Calculated properties

| crystal | space group | system | theory | hole eff. mass (directional harmonic avg.) [m₀] | strain energy E_s [meV per atom] | average of the two in-plane principal stresses (tension taken as positive) [GPa] |
|---|---|---|---|---|---|---|
| C16H11ClO | P1 | +0.5% biaxial strain in the (001) plane | rVV10 | 2.622 | 0.041 | 0.094 |
| Cu₂Se₃Si | P2₁/c | (001)-plane biaxial strain: -0.75% | PBEsol | 0.994 | 0.614 | -0.633 |